DFT results

CH3CCH2 adsorbed on the Al-terminated Ni2Al3(10-11) surface / rev-vdW-DF2 / d_min(C–Al), adsorbate C to surface Al: 2.02 Å / maximum C-H bond length within the adsorbate: 1.13 Å / d_max(C-C) within the adsorbate: 1.53 Å
CH adsorbed on Al-terminated γ-TiAl(110) precovered with 15.3 Al per nm², 1.37 nm² cell / rev-vdW-DF2 / d_min(C–Al), adsorbate C to surface Al: 1.96 Å / intra-adsorbate C–H bond length: 1.10 Å
CH2CHCH* on Al/Rh-terminated RhAl(110) precovered with 11.9 Al*/nm², 1.01 nm² cell / rev-vdW-DF2 / d_min(C–Al), adsorbate C to surface Al: 2.03 Å / maximum C-H bond length within the adsorbate: 1.11 Å / d_max(C-C) within the adsorbate: 1.49 Å
CH3CHCH adsorbed on Al-terminated NiAl(100) / rev-vdW-DF2 / d_min(C–Al), adsorbate C to surface Al: 2.00 Å / maximum C-H bond length within the adsorbate: 1.12 Å / d_max(C-C) within the adsorbate: 1.55 Å
CHNH2 adsorbed on θ-CuAl2(101) (Al/Cu-terminated) / rev-vdW-DF2 / d_min(C–Al), adsorbate C to surface Al: 1.96 Å / d_min(C–Cu), adsorbate C to surface Cu: 2.03 Å / d_min(N–Al), adsorbate N to surface Al: 2.03 Å / intra-adsorbate C–H bond length: 1.10 Å / intra-adsorbate C–N bond length: 1.50 Å / intra-adsorbate N–H bond length: 1.03 Å
CH3 adsorbed on Al-terminated RuAl(100) precovered with 1.9 PF3 per nm², 1.07 nm² cell / rev-vdW-DF2 / d_min(C–Al), adsorbate C to surface Al: 1.99 Å / intra-adsorbate C–H bond length: 1.10 Å